{"compound": "Cd1 Mg2 O3", "space_group": "P-3m1", "system": "Fe_Mg", "method": "r²SCAN with HSE06 band edges", "(+/0) charge transition level below the CBM [eV]": 0.48}
{"compound": "Ag2 O9 Ti4", "space_group": "C2/m", "system": "Nb_Ti, site multiplicity 4, Wyckoff letter i, coordinates 0.39, 0, 0.14", "method": "DD-RSH-CAM", "remark": "further charges may be stable", "(+/0) charge transition level below the CBM [eV]": 1.21}
{"compound": "S3 Sb1 Tl3", "space_group": "R3m", "system": "V_Sb", "method": "r²SCAN+rVV10 with HSE06 band edges", "remark": "further charges may be stable", "(−/3−) charge transition level below the CBM [eV]": 0.72}
{"compound": "Cu2 O3", "space_group": "Fdd2", "system": "vanadium substitutional on Cu", "method": "r²SCAN with HSE06 band edges", "remark": "further charges may be stable", "(2+/+) charge transition level below the CBM [eV]": 0.30}
{"compound": "cubic SrTiO3", "system": "Zr_Sr", "method": "DD-RSH-CAM", "remark": "further charges may be stable; The perfect crystal gains by a distortion that a defect or a carrier set off in another calculation, so it is probably unstable at 0 K, and these numbers are for the undistorted form; this method failed its lab check on such levels", "(2+/+) charge transition level below the CBM [eV]": 0.34}
{"compound": "B-Ta2O5", "space_group": "C2/c", "system": "Nb on Ta's site", "method": "r²SCAN with HSE06 band edges", "remark": "further charges may be stable", "(0/−) charge transition level below the CBM [eV]": 0.39}
{"compound": "B2 Ba2 Ca1 O6", "space_group": "C2/m", "system": "Ba_Ca", "method": "r²SCAN with HSE06 band edges", "(0/−) charge transition level below the CBM [eV]": 0.40}
{"compound": "KSb", "space_group": "P21/c", "system": "Sb vacancy, site 4e at 0.32 0.6 0.29", "method": "DD-RSH-CAM", "(+/−) charge transition level below the CBM [eV]": 0.49}
{"compound": "hexagonal perovskite BaNiO3", "system": "Ba_Ni", "method": "r²SCAN with HSE06 band edges", "(−/2−) charge transition level below the CBM [eV]": 0.65}
{"compound": "rhombohedral BaTiO3", "space_group": "R3m", "system": "Ta_Ti", "method": "r²SCAN with HSE06 band edges", "remark": "further charges may be stable", "(+/0) charge transition level below the CBM [eV]": 0.38}
{"compound": "Bi2 Mg1 O4", "space_group": "C2/m", "system": "Bi_Mg", "method": "r²SCAN with HSE06 band edges", "remark": "further charges may be stable", "(+/3−) charge transition level below the CBM [eV]": 0.18}
{"compound": "SrNb2O4", "space_group": "Pbcm", "system": "O vacancy, site 4d at 0.49 0.65 0.25", "method": "r²SCAN with HSE06 band edges", "remark": "further charges may be stable", "(0/−) charge transition level below the CBM [eV]": 0.42}
{"compound": "Ba2 N3 V1", "space_group": "Cmce", "system": "W_V", "method": "r²SCAN with HSE06 band edges", "remark": "further charges may be stable", "(+/0) charge transition level below the CBM [eV]": 0.06}
{"compound": "Hf1 O4 Ti1", "space_group": "P-1", "system": "Cl_O, site multiplicity 2, Wyckoff letter i, coordinates 0.22, 0.08, 0.88", "method": "r²SCAN with HSE06 band edges", "remark": "further charges may be stable", "(+/0) charge transition level below the CBM [eV]": 0.84}
{"compound": "Li7NbO6", "space_group": "R3", "system": "Cl on O's site, site 9b at 0.05 0.35 0.93", "method": "r²SCAN with HSE06 band edges", "remark": "further charges may be stable; The perfect crystal gains by a distortion that a defect or a carrier set off in another calculation, so it is probably unstable at 0 K, and these numbers are for the undistorted form", "(+/0) charge transition level below the CBM [eV]": 0.77}
{"compound": "O8 Sr2 Ti3", "space_group": "C2/m", "system": "Nb_Ti, site multiplicity 4, Wyckoff letter h, frac. coords 0 0.27 0.5", "method": "DD-RSH-CAM", "remark": "further charges may be stable", "(+/0) charge transition level below the CBM [eV]": 1.41}
{"compound": "Bi2 O9 Sr4", "space_group": "P21/c", "system": "Bi_Sr, 4e Wyckoff site, (x, y, z) = (0.16, 0.0, 0.67)", "method": "r²SCAN with HSE06 band edges", "remark": "further charges may be stable", "(3+/+) charge transition level below the CBM [eV]": 0.71}
{"compound": "beta-Y2Si2O7", "space_group": "C2/m", "system": "Ni on Y's site", "method": "r²SCAN with HSE06 band edges", "(2−/3−) charge transition level below the CBM [eV]": 0.10}
{"compound": "Ba1 F1 Ga1 O4 Sr2", "space_group": "I4/mcm", "system": "vanadium substitutional on Ga", "method": "DD-RSH-CAM", "(0/−) charge transition level below the CBM [eV]": 1.14}
{"compound": "Ruddlesden–Popper Sr3Ti2O7", "space_group": "I4/mmm", "system": "Ti on Sr's site, site 4e at 0 0 0.18", "method": "r²SCAN with HSE06 band edges", "remark": "further charges may be stable", "(2+/+) charge transition level below the CBM [eV]": 0.22}
{"compound": "inverse spinel Mg2SnO4", "space_group": "Imma", "system": "vanadium substitutional on Sn", "method": "r²SCAN with HSE06 band edges", "(0/−) charge transition level below the CBM [eV]": 0.51}
{"compound": "Bi14 Mo5 O36", "space_group": "C2", "system": "V_O, on the 4c site with fractional coordinates (0.12, 0.78, 0.02)", "method": "r²SCAN with HSE06 band edges", "remark": "further charges may be stable", "(+/0) charge transition level below the CBM [eV]": 0.54}
{"compound": "Cs(NH3)NH2", "space_group": "Pnma", "system": "interstitial H", "method": "r²SCAN with HSE06 band edges", "(+/−) charge transition level below the CBM [eV]": 0.88}
{"compound": "C1 Hf2 N4", "space_group": "P-3m1", "system": "Ni_Hf", "method": "r²SCAN with HSE06 band edges", "(3−/4−) charge transition level below the CBM [eV]": 0.05}